{"formula": "Nb2MoSiGe5", "sg": "C2", "xc": "r²SCAN", "average distance from the Mo site to its 10 nearest neighbors [angstrom]": 2.750}